crystal & space group & case & method & remark & result \\
\hline
InGa$_{2}$As$_{2}$Sb & Imm2 & - & PET-MAD-S 1.6 (machine-learned potential) & - & cell volume per atom 26.5 Å³ per atom \\
Al$_{7}$P$_{2}$As$_{3}$Sb$_{2}$ & R3m & neutral Al antisite on the As site (site 1 of 3), 56-atom host supercell, chemical potentials taken from the elemental phases & LDA & doubtful: it includes the strain energy of another functional's geometry & formation enthalpy 3.21 eV \\
TiO & Pm & N substituting for O (site 1 of 9), 1 in 18 & LDA & doubtful: it includes the strain energy of another functional's geometry & substitution energy 1.59 eV \\
Sc$_{2}$NO & R$\bar{3}$m & neutral Sc vacancy, periodic cell with 28 atoms & r2SCAN & - & mean outward relaxation of the nearest neighbours around the defect 0.145 Å; largest atomic shift in the host crystal 0.158 Å \\
Sc$_{3}$Ru$_{2}$Ir & P$\bar{3}$m1 & (10$\bar{1}$0) surface plane, 3.9 Å thick & MS-PBEl & - & density of states within about 0.2 eV of the Fermi energy 0.687 states/eV per atom \\
Hf3ZrC2N2 & R3m & - & r2SCAN & - & a 3.252 Å; c 31.93 Å; volumetric mass density 11.56 g/cc; mean NN distance 2.288 Å; shortest interatomic distance 2.270 Å \\
Hf$_{4}$TaSe$_{10}$ & P$\bar{3}$m1 & - & rVV10 & - & elastic stiffness c33 45.64 GPa; elastic stiffness c44 12.06 GPa; ν$_{H}$ 0.234 \\
V$_{5}$W$_{4}$Ru & P4/mmm & - & PBEsol & - & density of states within about 0.2 eV of the Fermi energy 0.575 states/eV per atom; isotropic shear modulus μ (Hill approximation) 94.22 GPa; Young's modulus (Voigt–Reuss–Hill average) 253.1 GPa; elastic stiffness c11 441.7 GPa; elastic stiffness c12 184.2 GPa; elastic stiffness c13 178.8 GPa \\
Sb2OSSe & C2/m & sheet, 2 layers & HISS+SOC & - & calculated min. direct gap 2.438 eV \\
Y$_{3}$MnAl$_{3}$Ge$_{2}$ & P$\bar{6}$2m & neutral Y antisite on the Al site, 27-atom host supercell, chemical potentials taken from the elemental phases & r2SCAN & not the ground state & formation enthalpy 1.34 eV \\
ordered Ge$_{0.25}$Si$_{0.75}$ & P31m & Ge-site P (site 2 of 2), doped with 16.7% phosphorus & HSE06 & - & calculated maximum bandgap in the neighbourhood of the Fermi energy 0.793 eV; calculated energy separation between the highest filled and lowest empty states 0.000 eV \\
CrRu$_{5}$Al$_{4}$ & P4/mmm & (101) surface plane, 11.6 Å thick & r2SCAN & doubtful & E$_{surf}$ 2.80 J m-2 \\